With r2SCAN+rVV10, we obtain for K2SnTe5 (No. 140) an off-diagonal share of the phonon thermal conductivity at 300 K (r2SCAN including dispersion interactions) of 14 %, an average frequency-normalised phonon broadening at 300 K from r2SCAN including dispersion interactions of 3.0 %, a phonon MFP at 50% of cumulative κL at 300 K from the Boltzmann transport equation with r2SCAN of 14.1 nm, an average LTC at 300 K excluding isotope scattering, from r2SCAN Boltzmann transport calculations of 0.76 W m⁻¹ K⁻¹, a r2SCAN BTE 4ph share of heat-carrying phonon scattering at T = 300 K of 12 % and a maximum directional lattice thermal conductivity at 300 K from the Boltzmann transport equation with r2SCAN of 1.15 W m⁻¹ K⁻¹. Calculations on SrMgF4 (Cmc21) with DFT (PBEsol) yield an enthalpy of formation of -3.72 eV/atom. With linear response in PBEsol, we obtain for LiPtTe (No. 216) a λ of 0.62. Calculations on NaZnNb3O9 (No. 9) with DFT (r2SCAN) yield a crystal density of 4.98 g/cc, a decomposition energy (negative if stable) of 37 meV/atom and a cohesive energy (E_coh) of 6.03 eV/atom.